| formula | space group | case | theory | remark | result |
|---|---|---|---|---|---|
| CsCl-type ruthenium monoaluminide | - | substitutional Ta on the Ru site (TaRu), 1 of 16 replaced | r2SCAN+SOC | - | DOS within ~0.4 eV of EF 0.573 states/eV per atom |
| monoclinic iridium aluminum germanide Ir2Al8Ge | C2/m, monoclinic | substitutional Sn on the Al site (SnAl) (15-fold site), x_Sn = 4.17% | r2SCAN+SOC | - | DOS within ~0.4 eV of EF 0.211 states/eV per atom |
| tetragonal intermetallic Nb3Ru4Al(110) surface | P4/mmm, tetragonal | 6.5 Å thick | PBEsol | - | DOS within ~0.2 eV of EF 0.675 states/eV per atom |
| tetragonal Al2CuCoIr2Ti2 | P-4m2, tetragonal | neutral Cu on the Al site (CuAl), 32-atom simulation cell, with respect to the elemental phases | PET-OMat-S (machine-learned potential) | - | energy of formation 1.49 eV |
| rhombohedral Sb2STe2 | R-3m, rhombohedral | 2D sheet, 2 monolayers | HSE06+D3 | - | CBM effective mass 0.10 m0 |
| tetragonal hafnium niobium carbide Hf2NbC3(001) surface | I4/mmm, tetragonal | 6.8 Å thick | r2SCAN | - | average nearest-neighbour interatomic distance 2.230 Å; film thickness (nucleus to nucleus) 4.548 Å; separation of the closest pair of atoms 2.186 Å |
| monoclinic hafnium tin sulfide HfSnS4 | C2/m, monoclinic | neutral S self-interstitial (S_i), 36-atom simulation cell | rVV10 | - | computed largest spacing between adjacent energy levels near the Fermi level 0.326 eV; computed E_LUMO − E_HOMO 0.326 eV |
| hexagonal GaTa4GeC2(11-20) surface | P-6m2, hexagonal | 4.7 Å thick | r2SCAN | doubtful: the k-mesh, or the interpolation on it, may be too coarse | workfunction 4.03 eV |
| Co2PtRh12 | I4/m | - | PET-OMat-S (machine-learned potential) | - | shear modulus (VRH average) 128.7 GPa; VRH-averaged elastic modulus E 323.7 GPa; single-crystal elastic constant C11 369.2 GPa; single-crystal elastic constant C12 137.5 GPa; single-crystal elastic constant C13 160.9 GPa; single-crystal elastic constant C33 343.8 GPa |
| trigonal calcium tin telluride CaSn2Te3(10-10) surface | P-3m1, trigonal | 11.6 Å thick | WC | - | electron affinity (EA) 4.22 eV |
| CoPd2 | Immm | (001) surface, 12.1 Å film | BLYP | doubtful: it includes the strain energy of another functional's geometry | surface energy σ 1.10 J/m² |
| monoclinic intermetallic Mn2Pd6Ag(001) surface | C2/m, monoclinic | 7.8 Å thick | PBEsol | not the ground state | DOS within ~0.2 eV of EF 0.805 states/eV per atom; spin polarization near the Fermi level -7.63 %; maximum local spin moment 4.009 μ_B |
| PtTeSe4 | - | substitutional Li on the Pt site (LiPt) in a sheet, x_Li = 25% | PBEsol | - | computed largest spacing between adjacent energy levels near the Fermi level 0.839 eV; computed E_LUMO − E_HOMO 0.000 eV |
| Ca2Pd2Ge | C2/c | - | HSE06 | - | DOS within ~0.2 eV of EF 0.420 states/eV per atom |
| rhombohedral hafnium carbide Hf7C3 | R-3m, rhombohedral | neutral Hf monovacancy (VHf) (site 1 of 4), 30-atom simulation cell | r2SCAN | - | average outward displacement of the defect's nearest neighbors 0.003 Å; maximum host-atom displacement Δr_max 0.039 Å |
| monoclinic Pt2SSe3 | Pm, monoclinic | - | r2SCAN+rVV10 | - | formation energy per atom -0.45 eV per atom |